DFT results

At the GGA-PBEsol level, randomly placed Ru atoms on Ta sites in trigonal Ta2N [P-3m1] (concentration 5% on the tantalum sublattice, 3.0 per 100 sites overall) shows a theoretical density of 15.5 g/cm^3 and a (V − V_perfect)/V_perfect at equal number of lattice sites (uncertainty ≥ 0.5 pp) of -0.4 %.
According to r2SCAN+rVV10, cation-codoped polar orthorhombic Hf0.5Zr0.5O2 containing Sr (6.25% of cation sites) and W (6.25% of cation sites) (no applied stress, one SQS realization with cell contents Hf14Zr14Sr2W2O64) has a calculated density of 8.151 g/cm^3 and an effective phonon frequency of the polar modes of 287 cm⁻¹.